compound; space group; case; functional; remark; γ_surf [J/m2]
trigonal Li2CdGe3(01-12); P3m1; -; DFT-r2SCAN; -; 0.52
Ag4TeO5; C2/c; (40-1) surface; DFT-r2SCAN; may be polar; 0.73
Na4Ga2S5; P21/c; (011) surface; DFT-r2SCAN; -; 0.37
triclinic CdBr3Cl2(1-10); P-1; -; r²SCAN+rVV10; -; 0.19
hexagonal La2Be2GeSi(0001); P-6m2; -; DFT-r2SCAN; -; 1.49
trigonal Y3VAl12C12(0001); P-3m1; -; DFT-r2SCAN; -; 2.29
rhombohedral HfTiFe3Ga(01-15); R3m; -; DFT-r2SCAN; -; 2.29
ZnTiN2; P3m1; (11-20) surface; DFT-r2SCAN; -; 1.53
orthorhombic BiInO3(101); Pbam; -; DFT-r2SCAN; perhaps lowered by a distortion; 0.99
tetragonal Co4Pd4Zn(310); I4/mmm; -; DFT-r2SCAN; -; 1.82
wurtzite AgBr(11-20); -; -; DFT-r2SCAN; perhaps lowered by a distortion; 0.14
monoclinic NaLiHgGe(021); P2_1/m; -; r²SCAN+rVV10; -; 0.52
monoclinic In2BiSb(110); P2/m; -; r²SCAN+rVV10; -; 0.47
monoclinic Ca2NbMoO6(010); P2_1/c; -; DFT-r2SCAN; -; 1.48
orthorhombic MnFe2(041); Cmcm; -; DFT-r2SCAN; -; 2.15
Ni2SiO4 spinel(311); -; -; r²SCAN+U; -; 1.96